| Compound | Space group | Functional | Result |
|---|---|---|---|
| Li2Mn3F8 | P-1 | r²SCAN+U | electron band mass 0.58 m_0 |
| Rb2KNiF6 | I4/mmm, No. 139 | r²SCAN+U | saturation magnetisation μ_0M_s 0.070 T |
| Rb3BiSc2Se6 | C2/m, No. 12 | r²SCAN+rVV10 | electron effective mass me* at 19° from the (001) normal 1.1 m_0; electron effective mass me* along the b direction 1.7 m_0; me* at 19° from a 1.9 m_0 |
| Sc6CoSb2 | P-62m, No. 189 | r2SCAN meta-GGA | ⟨V_Bader⟩(Sc) 13.9 Å³; ⟨V_Bader⟩(Co) 35.4 Å³; ⟨V_Bader⟩(Sb) 39.1 Å³ |
| Pu2O2Se | P-3m1, No. 164 | r2SCAN meta-GGA | saturation magnetisation μ_0M_s 1.23 T |
| CsGd2Ag3Te5 | Cmcm | r²SCAN+rVV10 | dNN(Ag–Te) 2.76 Å; dNN(Gd–Te) 3.08 Å; dNN(Cs–Te) 3.79 Å |
| Tl2PdICl3 | Amm2, No. 38 | r²SCAN+rVV10 | E_form -0.9 eV per atom |
| Zr2Pd5Pt | Pbam | r2SCAN meta-GGA | Zr-4d N(EF) per eV per Zr atom 0.54; Pd-4d N(EF) per eV per Pd atom 0.054; Pt-5d N(EF) per eV per Pt atom 0.042 |